DFT results

compound, space group, case, theory, remark, result
baddeleyite-type hafnium(IV) oxide, -, "Nb_{Hf}–Y_{Hf} complex, charge +1, spin 1/2, about C1 symmetry, nucleus: Y with 7 O at 2.16 to 2.37 Å, part of the defect, 2.37 Å from the atom with the most spin", r2SCAN on HSE06 geometries, -, N↑ − N↓ in the atom's Voronoi cell -0.005 electrons
quartz (silicon(IV) oxide), P3₂21, "B_{Si}–Hf_{Si} complex, charge 0, spin 1/2, about C1 symmetry, nucleus: Si with 4 O at 1.60 to 1.61 Å, 4.26 Å from the atom with the most spin", PBEsol on HSE06 geometries, -, N↑ − N↓ in the atom's Voronoi cell 0.001 electrons
elemental silicon-I, -, "Se_{Si}–Clᵢ complex, charge 0, spin 1/2, about Cs symmetry, nucleus: Si with 1 Cl at 2.06 Å and 3 Si at 2.32 to 2.33 Å, 4.76 Å from the atom with the most spin", DD-PBE0 on HSE06 geometries, probably depends on the cell's size; sensitive to the k-mesh, N↑ − N↓ in the atom's Voronoi cell 0.016 electrons
HfZrO4, Pc, "W on Hf's site, polar orthorhombic phase, Hf and Zr in alternate (001) planes, charge -1, spin 3/2, about C1 symmetry, nucleus: W with 6 O at 2.06 to 2.21 Å, part of the defect and with the most spin", PBEsol on HSE06 geometries, -, N↑ − N↓ in the atom's Voronoi cell 1.981 electrons
3C-carborundum, F4̄3m, "point defect Mn_{Si}, 3C polytype, charge -2, spin 5/2, about Td symmetry, nucleus: C with 4 Si at 1.87 to 1.90 Å, 4.78 Å from the atom with the most spin, mean of 12 alike", r2SCAN on HSE06 geometries, -, N↑ − N↓ in the atom's Voronoi cell 0.009 electrons
monoclinic ZrO2, P21/c, "Ga on Zr's site next to a vacancy of O, charge 0, spin 1/2, on the O site with 3 Zr at a mean 2.09 Å, about C1 symmetry, nucleus: Zr with 6 O at 2.04 to 2.26 Å, with the most spin", DD-PBE0 on HSE06 geometries, this charge is never the stable one, N↑ − N↓ in the atom's Voronoi cell 0.291 electrons
hexagonal La2O3, P-3m1, "Hf on La's site next to Y on La's site, charge 0, spin 1/2, about C1 symmetry, nucleus: Hf with 6 O at 2.10 to 2.16 Å, part of the defect, 3.78 Å from the atom with the most spin", r2SCAN on HSE06 geometries, -, N↑ − N↓ in the atom's Voronoi cell 0.003 electrons
C, Fd-3m, "Ag on C's site, charge +2, spin 1/2, about C3v symmetry, nucleus: C with 4 C at 1.52 to 1.54 Å, 5.45 Å from the atom with the most spin, mean of 3 alike", r2SCAN on HSE06 geometries, -, N↑ − N↓ in the atom's Voronoi cell 0.007 electrons
α-aluminum(III) oxide, R3̄c, "La_{Al}–v_{O} complex, charge -1, spin 1/2, about C1 symmetry, nucleus: La with 9 O at 2.21 to 3.03 Å, part of the defect and with the most spin", HSE06, -, N↑ − N↓ in the atom's Voronoi cell 0.337 electrons; s-orbital spin population in the atom's PAW sphere 0.003 electrons; integrated p spin density inside the atomic PAW sphere 0.017 electrons; atomic d spin population ρd (PAW sphere) 0.199 electrons; f-projected spin magnetization within the atom's PAW sphere 0.064 electrons